Computed values

compound; symmetry; case; theory; remark; Br–Si interatomic distance (4 closest Si neighbours) [angstrom]; k_stretch(Br–Si) for the 4 nearest Si atoms [eV/Å²]
3C-SiC; F-43m; Br(C), charge state +3; hybrid DFT (HSE06); from a small supercell, whose images affect the defect strongly; 2.31; 6.4